DFT results

Task: estimate the r2SCAN+rVV10 result for the reaction H2O(g) → OH* + H* (dissociative adsorption; OH goes to the Ga atom and H to the P atom) at the two atoms of one dimer (bare Ga and bare P) on clean GaP(001)-(2×4) mixed-dimer reconstruction (periodic cell with a 2.36 nm² cross section) (remark: its k-points omit Γ, so the gap may be too wide).
Answer: highest occupied level of the slab relative to the vacuum level before the reaction -4.89 eV and vacuum-aligned lowest empty level of the slab before the surface reaction -3.41 eV

Task: estimate the PBEsol ΔSCF on HSE06 geometries result for a Zr atom (bonded to 6 O at 2.03 to 2.22 Å; 3.3 Å from the defect's centre; 3.7 Å into the amorphous ZrO2 from the interface) at an O vacancy (charge -2; 4.2 Å into the amorphous ZrO2 from the interface) in a stack of amorphous ZrO2 on amorphous Al2O3 (remark: atoms' shifts narrowly missed their lab check; one small model of the interface).
Answer: Zr 3d CLS vs. the same atom with the defect absent -1.56 eV, ΔEB^initial(Zr 3d) vs. the same atom without the defect -0.75 eV and final-state relaxation contribution to the Zr 3d BE shift vs. the same atom with no defect -0.81 eV